Calculated properties

Formula & Symmetry & System & Method & Remark & Result \\
\hline
InGa$_3$Sb$_2$Bi$_2$ & #5 & - & HSE06 & doubtful: it includes the strain energy of another functional's geometry & ΔH$_f$ -0.13 eV/atom \\
HfPt$_9$Sn$_2$ & #123 & neutral point defect $\mathrm{V_{Pt}}$ (site 3 of 4), pure-element reservoirs, 24-atom supercell & HSE06 & doubtful: it includes the strain energy of another functional's geometry & formation energy E$_f$ 1.32 eV \\
BaMgO$_2$ & #152 & - & PBEsol & - & calculated widest gap in the density of states around E$_F$ 3.235 eV; calculated E$_{LUMO}$ − E$_{HOMO}$ 3.235 eV \\
TiMn$_2$S$_6$ & #12 & - & r²SCAN+rVV10 & - & ΔH$_f$ -1.11 eV/atom \\
SrRhCoAs$_2$ (100) surface & #119 & 5.9 Å thick & PBEsol & - & D(E) averaged from about 0.2 eV below to about 0.2 eV above E$_F$ 0.698 states/eV per atom \\
CuCd$_2$GaS$_4$ (010) surface & #8 & 5.8 Å thick & PBEsol & - & surface energy 0.41 J/m^2 \\
Li$_4$Sr$_4$AsP$_3$ & #6 & - & PBEsol & - & electron effective mass 0.48 mₑ \\
Pb$_7$S$_3$SeTe$_3$ & #8 & point defect $\mathrm{Li_{Pb}}$ (site 4 of 7), 1/21 substitution & HSE06 & doubtful: it includes the strain energy of another functional's geometry & substitution energy -0.34 eV \\
Y$_3$ScO$_6$ & #148 & point defect $\mathrm{Ga_{Sc}}$ (site 1 of 2), 1/4 substitution & HSE06 & - & calculated widest gap in the density of states around E$_F$ 6.138 eV; calculated E$_{LUMO}$ − E$_{HOMO}$ 6.138 eV \\
ordered Ba$_{0.5}$Sr$_{0.25}$Ca$_{0.25}$ & #99 & neutral point defect $\mathrm{Ba_{Sr}}$, pure-element reservoirs, 32-atom supercell & HSE06 & doubtful: it includes the strain energy of another functional's geometry & formation energy E$_f$ 0.07 eV \\
MnFeCoNi (11$\bar{2}$0) surface & #156 & 7.3 Å thick & PBEsol & doubtful & separation of the closest pair of atoms 2.300 angstrom \\
MnIrCoAl (110) surface & #216 & 4.1 Å thick & PBEsol+DMFT & - & highest long-lived on-site d-electron moment in the paramagnetic (PM) phase 3.488 μ_B; largest unscreened (instantaneous) d-shell local moment 3.667 μ_B \\
Hf$_6$MnAs$_2$ & #157 & neutral point defect $\mathrm{Mn_{Hf}}$ (14-fold site), 27-site supercell & PBEsol & - & max. displacement of host atoms 0.288 angstrom \\
Ge3C2 & Imm2 & neutral Ge vacancy (next to 2 C), 30-atom cell & GFN1-xTB (tight binding) & - & D(E) averaged from about 0.4 eV below to about 0.4 eV above E$_F$ 0.230 states/eV per atom \\
Zr$_6$SnBi$_2$ (10$\bar{1}$0) surface & #189 & 20.0 Å thick & AM05 & - & D(E) averaged from about 0.2 eV below to about 0.2 eV above E$_F$ 0.751 states/eV per atom \\
HfNbMo2N4 & P3m1 & W substituting for Nb, 1 in 4 & r²SCAN+SOC & - & D(E) averaged from about 0.4 eV below to about 0.4 eV above E$_F$ 0.477 states/eV per atom \\